DFT results

Si, yttrium substitutional, charge 0, spin 1/2, about C1 symmetry, nucleus: Si with 4 Si at 2.36 to 2.37 Å, 3.07 Å from the atom with the most spin, mean of 2 alike; PBEsol on HSE06 geometries (remark: sensitive to the k-mesh); Voronoi atomic spin population ρ: 0.017 electrons